With r2SCAN, we obtain for the (110) surface of LaB6 (Pm-3m) (8.8 Å film) an average nearest-neighbor distance of 1.870 Å, a distance between the top and bottom atomic planes of the slab of 7.586 Å and a minimum distance between any two atoms of 1.659 Å.